With PBEsol, we obtain for the dilute limit of V doping in NbSi (niobium silicide) [Cmcm] a solution energy of V of -0.29 eV, a heat of solution of vanadium at its solubility limit of 0.53 eV and a V(cell with one V solute) − V(pristine cell) of -3.6 Å^3.
Calculations on the dilute limit of V doping in TaNbC₂ (tantalum niobium carbide) [R-3m] with r2SCAN yield a solution energy of V of -0.84 eV, a heat of solution of vanadium at its solubility limit of 0.37 eV and a V(cell with one V solute) − V(pristine cell) of -3.1 Å^3.